DFT results

Crystal & Space group & Case & Method & Remark & Substitution energy [eV] \\
\hline
orthorhombic Sn$_{3}$FeMn$_{2}$ & Cmmm & Zn on the Sn site (site 1 of 2), 1 of 18 replaced & DFT (PBEsol) & - & 1.06 \\
hexagonal Ni$_{3}$C & P6$_{3}$22 & Cu on the Ni site, 1 of 18 replaced & SevenNet-0 (machine-learned potential) & - & 0.59 \\
triclinic Zn$_{7}$MgS$_{7}$Te & P1 & Sb on the Zn site (site 3 of 7), 1 of 14 replaced & DFT (PBEsol) & - & 2.92 \\
MgCu2SnSe4 & Pmn21 & Cd substituting for Cu, 1 in 8 & r2SCAN meta-GGA & - & -0.01 \\
monoclinic VCu$_{3}$Ba$_{2}$S$_{6}$ & C2/c & P on the S site (4-fold site), 1 of 12 replaced & MACE-MPA-0 (machine-learned potential) & - & 0.93 \\
cubic FeMnSi$_{2}$ & Fm$\bar{3}$m & Cu on the Mn site, 1 of 8 replaced & DFT (PBEsol) & - & 1.10 \\
trigonal Mg$_{2}$SiO$_{4}$ & P$\bar{3}$m1 & Cr on the Si site, 1 of 6 replaced & r2SCAN meta-GGA & doubtful & 3.37 \\
monoclinic Ga$_{2}$In$_{3}$P$_{5}$ & Cm & Al on the In site (site 1 of 3), 1 of 9 replaced & DFT (PBEsol) & - & -0.77 \\
monoclinic CdCu$_{2}$GeS$_{3}$Te & Cm & Cl on the S site (site 1 of 2), 1 of 12 replaced & WC & doubtful: it includes the strain energy of another functional's geometry & 0.32 \\
Sc10Sb3Te3 & P-62m & Bi substituting for Sc (next to 3 Sb, 2 Sc and 3 Te), 1 in 20 & DFT (PBEsol) & - & 2.07 \\
hexagonal Ti$_{3}$Se$_{4}$ & P6$_{3}$/m & Ir on the Ti site, 1 of 12 replaced & HSE06 hybrid DFT & doubtful: it includes the strain energy of another functional's geometry & 3.27 \\
orthorhombic TaLu$_{3}$O$_{7}$ & C222$_{1}$ & Pb on the Lu site (7-fold site), 1 of 12 replaced & HSE06 hybrid DFT & - & 7.94 \\
β-CuCNS & P6$_{3}$mc & Sb on the Cu site, 1 of 8 replaced & HSE06 hybrid DFT & doubtful: it includes the strain energy of another functional's geometry & 3.14 \\
RuRhZnSn & F-43m & Al substituting for Zn, 1 in 8 & DFT (PBEsol) & - & -1.18 \\
hexagonal Ta$_{4}$SrO$_{11}$ & P6$_{3}$22 & Au on the Ta site (site 1 of 2), 1 of 8 replaced & HSE06 hybrid DFT & doubtful: it includes the strain energy of another functional's geometry & 12.97 \\
rhombohedral Al$_{3}$Co$_{3}$Si & R$\bar{3}$m & As on the Si site, 1 of 4 replaced & r2SCAN meta-GGA & doubtful & 0.91 \\
Ba7Ca & Fm-3m & La substituting for Ca, 1 in 4 & DFT (PBEsol) & - & 0.49 \\
rhombohedral HfLa$_{2}$SrO$_{6}$ & R3 & P on the O site (next to 1 Hf, 2 La and 1 Sr), 1 of 18 replaced & r2SCAN+D3(BJ)-ATM & doubtful: it includes the strain energy of another functional's geometry & 6.56 \\
GaSb & - & Te on the Ga site, 1 of 16 replaced & r2SCAN+rVV10 & doubtful & 2.62 \\
scheelite-type MoCaO$_{4}$ & I4$_{1}$/a & Rh on the Ca site, 1 of 8 replaced & r2SCAN meta-GGA & - & 8.33 \\
Sr2Rh3Sn & R-3m & Pb substituting for Sn, 1 in 4 & DFT-LDA & - & 0.92 \\
rhombohedral AlTi$_{3}$Mg$_{2}$S$_{8}$ & R$\bar{3}$m & Ag on the Mg site, 1 of 4 replaced & MS1 & doubtful: it includes the strain energy of another functional's geometry & 1.79 \\
trirutile Ta$_{2}$NiO$_{6}$ & - & Sn on the Ni site, 1 of 4 replaced & DFT (PBEsol) & - & -0.58 \\
hexagonal Zn$_{2}$CuPdBa$_{4}$ & P$\bar{6}$m2 & Ga on the Zn site (next to 3 Pd), 1 of 8 replaced & HSE06 hybrid DFT & - & -0.34 \\